Computed values

When intact adsorbed SiMe2Cl2 on Ru(0001) slab with an ordered (2×2) overlayer of O adatoms in threefold hcp positions (¼ monolayer) (surface coverage 0.99 nm⁻²) is calculated with r²SCAN on r²SCAN+rVV10 geometries (remark: at best metastable, as a reacted form is lower), the Φ (with adsorbate) is 4.69 eV. When the gas-phase dissociative ionization e⁻ + MoCp2F2 → MoCp2F + F⁺ + 2 e⁻ is calculated with ωB97M-V//ωB97X-D3(BJ) (remark: not checked against measurements), the thermochemical reaction threshold ΔE(0 K) is 21.32 eV. We ran transition-state theory on r²SCAN+rVV10 on the reaction Ru(chd)(CO)2* + H2 → RuH(CO)2(chd·H)* (and then RuC8H10O2 leaves to the gas) on amorphous Si3N4 with 4.3 NH2 and 4.3 NH per nm², carrying the product of Ru(chd)(CO)3 → Ru(chd)(CO)2* + CO (surface cell area 1.16 nm², p = 10 Pa) (remark: not checked against measurements; its edge-sharing tetrahedra may be unusually reactive; one patch of a glass that a learned potential made; the slab has a lower form) and found that its log10 of the attempt frequency for reaction from the adsorbed state in s⁻¹ at 250 °C is 12.0 and its log10(k/s⁻¹) from the adsorbed state at 250 °C is 3.8. We ran r²SCAN-D4//ωB97X-D3(BJ) on the gas-phase dissociative ionization e⁻ + TaCl3(OtBu) → TaCl3 + OtBu⁺ (rearranged) + 2 e⁻ (remark: not checked against measurements; a ground state's spin is unsure) and found that its thermochemical reaction threshold ΔE(0 K) is 10.57 eV. We ran r²SCAN+rVV10 on a 5-atom Al cluster on bare β-Mo2N(001) (lowest total energy among the structures sampled, no cluster-surface reaction) (remark: this method missed its lab check; the slab's magnetism may be an artefact) and found that its −E_form per atom of the adsorbed cluster, relative to isolated adatoms (positive = stable) is 0.24 eV, its detachment energy of one atom to an isolated adatom is 0.31 eV, its formation energy per metal atom (reference: bulk metal) is -0.57 eV, its energy released per atom on forming the adsorbed cluster from free gas-phase atoms (positive if exothermic) is 4.31 eV and its dissociation energy into adsorbed 3-atom and 2-atom clusters is 0.42 eV. When the (010) facet of IrSi (iridium monosilicide) [Pnma] (axes: 5.6 × 3.3 × 6.3 Å) is calculated with rev-vdW-DF2 (remark: not checked against measurements), the surface energy σ is 2.13 J/m². When the reaction HCN* → CN* + H* on Al/Ni-terminated NiAl(110) is calculated with rev-vdW-DF2 (remark: this method missed its lab check), the intrinsic activation energy of the surface step, from the adsorbed reactant is 1.02 eV and the TS energy vs. gas-phase reactant is -0.20 eV. When the gas-phase dissociative ionization e⁻ + SiMe2(SiMe3) → SiMe2⁺ + SiMe3 + 2 e⁻ is calculated with B2GP-PLYP-D3(BJ)//ωB97X-D3(BJ) (remark: not checked against measurements), the thermochemical reaction threshold ΔE(0 K) is 10.05 eV. We ran harmonic transition-state theory on optB88-vdW//rev-vdW-DF2 on SiHCl* dissociation to SiH* + Cl* at the (111) surface of iridium (remark: the same calculation in rev-vdW-DF2 missed its lab check on barriers) and found that its log10 of the forward rate constant in s⁻¹ at 200 °C is 11.2, its log10 of the forward rate constant in s⁻¹ at 300 °C is 11.5, its log10 of the forward rate constant in s⁻¹ at 400 °C is 11.7 and its log10 of the reverse rate coefficient in s⁻¹ per surface site at 300 °C, for unit coverages of the reacting species is 10.3. We ran HSE06//r²SCAN+rVV10 on initially bare MgO(100), after replacing 5.7 O per nm² by 2 Br each (1.41 nm² cell) (remark: a rebuilt layer, which a real surface needn't reach) and found that its E_vac(modified) − E_vac(unmodified), each relative to the potential deep in the slab is 2.13 eV. When cation-deficient wurtzite Al0.67Sc0.33N with 6.25% of cation sites vacant to compensate Ge on 18.8% of cation sites (cell and ions relaxed to zero stress, single Al20Sc16Ge9N48 SQS cell) is calculated with r²SCAN+rVV10, the density is 3.853 g/cm3, the effective frequency of polar phonons polarized perpendicular to c is 577 cm-1 and the effective polar phonon frequency (∥ c) is 421 cm-1. When an O atom (bonded to 2 In and 2 Ga; 3.96 Å from the defect) at an O vacancy (charge 0; the missing O was bonded to 2 Ga and 1 Zn; nearest metals Ga at 1.5 Å, Ga at 1.8 Å, Zn at 2.7 Å, Ga at 3.4 Å and Zn at 3.5 Å) in In-Ga-Zn oxide (amorphous, 1:3:2 metal atomic ratio) is calculated with r2SCAN (remark: not checked against measurements; a learned potential made the glass; with the core hole its sign may differ), the initial-state O 1s core-level binding energy shift relative to the O average in the defect-free film is 0.81 eV and the ΔE_B(O 1s, initial state) with respect to the same site in the defect-free cell is -0.04 eV. When a vacant As lattice site in ZB indium(III) arsenide (charge state +1, free-carrier scattering neglected) is calculated with PBEsol (partly with r²SCAN force constants) + T-matrix and Boltzmann transport (remark: the same calculation in r2SCAN missed its lab check on dopants that give free carriers; the defect's scattering is probably a little low; the host's gap nearly or wholly closes in this functional; a lower structure may have been missed; this charge state may not be the stable one), the critical defect concentration for a 10% drop in κ_L at 300 K is 1.4e+18 per cm³ and the critical defect concentration for a 50% drop in κ_L at 300 K is 3.1e+19 per cm³. When the gas-phase ion-pair process e⁻ + GeH(NH2)2 → GeH(NH2)⁺ + NH2⁻ + e⁻ is calculated with r²SCAN-D4//ωB97X-D3(BJ) (remark: not checked against measurements), the thermochemical reaction threshold ΔE(0 K) is 9.97 eV. When an O vacancy occupied by two H in amorphous In-Ga oxide with In:Ga = 1:1 (average over sites) is calculated with HSE06 (relaxed in HSE06) + transition-state theory with r²SCAN prefactors (remark: a learned potential made the glass; not checked against measurements; a larger cell would probably lower r2SCAN's barrier at some sites), the log₁₀(k/s⁻¹), 2 M–H → H2 via the lowest barrier, charge state 0, 100 °C is -6.0, the log₁₀(k/s⁻¹), 2 M–H → H2 via the lowest barrier, charge state 0, 250 °C is -0.4 and the log₁₀(k/s⁻¹), 2 M–H → H2 via the lowest barrier, charge state 0, 400 °C is 2.7. We ran ωB97M-V//r²SCAN+rVV10 on HfCl4 adsorbed on Cl-terminated Si(100)-(2×1) with one Cl per dimer atom (molecularly adsorbed at 0.85 per nm²) (remark: not checked against measurements) and found that its adsorption energy E_ads (negative = exothermic) is -0.38 eV. We ran HSE06 on Li on the Be site (Li(Be)) in wurtzite beryllia (remark: a lower state may be missing; the host's gap may be too narrow; not checked against measurements) and found that its E(+1/0) - E_VBM is 0.23 eV, its donor ionization energy (+1/0) is 9.33 eV, its acceptor ionization energy (0/−1) is 0.81 eV and its E_CBM - E(0/−1) is 8.76 eV. We ran ωB97M-V//ωB97X-D3(BJ) on the gas-phase ion-pair process e⁻ + RhH(OAc)2 → RhH(OAc)⁺ + OAc⁻ + e⁻ (remark: not checked against measurements) and found that its thermochemical reaction threshold ΔE(0 K) is 8.80 eV. When interstitial H in a non-crystalline In-Ga-Zn mixed oxide (In:Ga:Zn = 3:1:1 by moles of metal) is calculated with DD-PBE0 (remark: a learned potential made the glass; not checked against measurements; in r2SCAN it would probably ionise first at some sites), the standard deviation of the easiest single hop's barrier height over sites, for H hopping from metal to metal in charge state -1 is 0.30 eV. We ran r²SCAN+rVV10 on one Cu atom on suspended single-layer h-BN with a 21.8° tilt GB made of 5-7 rings, N-N bonded (at the first-order saddle point of the penetration path) and found that its vertical displacement from the sheet midplane, upward positive is 0.49 angstrom, its q_Bader(Cu) is 0.72 e, its m_Hirshfeld(Cu) is 0.24 Bohr magnetons, its net magnetic moment (spin) is 1 Bohr magnetons, its shortest Cu-N distance is 1.80 angstrom and its shortest Cu-B distance is 2.01 angstrom. When Si2Cl6 adsorbate on 4H-SiC(0001) with a complete Si–OH termination layer (molecularly adsorbed at 1.02 per nm²) is calculated with r²SCAN+rVV10 (remark: an idealized termination), the nearest nonbonded approach of adsorbate Cl to surface H is 2.65 angstrom, the largest-magnitude change in Si-Si bond length on adsorption (signed) is 0.031 angstrom and the largest Si-Cl bond length change upon adsorption is 0.002 angstrom. We ran r²SCAN-D4//PBE0-D3(BJ) on the gas-phase reaction SnCl3(NHMe) → SnCl3 + NHMe (remark: not checked against measurements) and found that its bond-breaking enthalpy at 298 K is 239.7 kJ/mol. We ran r²SCAN+rVV10 on a freestanding Hf0.5Zr0.5O2 membrane with (111) faces and 8 cation layers, derived from the polar oIII polymorph (Pca2_1) (P ∥ c, alt. Hf/Zr planes, O swapped for 2 F on both sides, 4× per side per 45 Å²) (remark: not checked against measurements) and found that its ⟨q_Bader⟩ of cations in cation layer 7 (numbered from the surface that P points to) is 2.68 e and its ⟨q_Bader⟩ of cations in cation layer 8 (numbered from the surface that P points to) is 2.73 e. We ran r²SCAN on r²SCAN+rVV10 geometries on an F atom (in F5Mo; bonded to Mo) of the adsorbed product of the step O-H* + MoF6 → O-MoF5* + HF on hydroxyl-covered (0001) face of alpha-Al2O3 bearing 15.3 bridged OH groups per square nanometre (surface coverage 0.73 nm⁻²) (remark: the product may have lower forms; less sure, as electrons probably drifted into a level that the hole pulls down; a charge-transfer final state, so the main line may lie higher) and found that its q_Bader(F) with the core hole (hole charge included) is 0.05 e and its Bader electrons gained by the adsorbate upon core-hole creation (overestimates the charge transfer) is 0.43.